Calculations on an Ag-on-Cu substitution in orthorhombic PdCuSn₄ (Fmmm) (1/4 substitution) with HSE12 yield a density of states within about 0.4 eV of the Fermi energy of 0.326 states/eV per atom.